CsGdSe₃Zn (Cmcm), V_Zn (q = 0) defect by r²SCAN+rVV10 → change of the net moment by a vacancy 0.00 μB
Mn₃Nb₈O₁₆ (P1̄), V_O (q = 0) defect by DFT (r2SCAN) → change of the net moment by a vacancy 0.00 μB